First-principles data

IrCoNi2Al4 (I4mm), neutral Al-on-Ir antisite, 32-atom cell by BLYP -> DOS near E_F (about ±0.4 eV) 0.465 states/eV per atom
Al3CoNi3Pt (No. 6), neutral carbon in an interstitial position, vs. pure elements, 24 atoms/cell by optB88-vdW (remark: doubtful: it includes the strain energy of another functional's geometry) -> formation enthalpy 1.96 eV
PtPdZn4 (C2/m) by DFT-HSE06 (remark: doubtful: it includes the strain energy of another functional's geometry) -> formation energy -0.52 eV per atom
InIrO4 (No. 109) by DFT-r2SCAN -> lattice constant a 6.588 Å, lattice constant c 6.546 Å